DFT results

According to r²SCAN+rVV10, the etch step (*N)3Si(NH2) + H2O(g) → (*N)2Si(NH2)(OH) + *NH (H2O breaking the Si-N back bond) on a-Si3N4 surface model with 4.3 NH2 sites and 4.3 NH sites per nm² (scission of the 1.79 Å bond at the Si with starting Si-N bonds of 1.73, 1.73, 1.79 and 1.79 Å, in-plane cell area 1.16 nm²) (remark: one patch of a glass that a learned potential made; one site of one small amorphous model; the surface is metastable, as it has a lower form) has a Hirshfeld charge of the reacting Si in the TS of 0.48 e, a Hirshfeld charge of the reacting O in the TS of -0.23 e and a Hirshfeld charge of the reacting H in the TS of 0.08 e.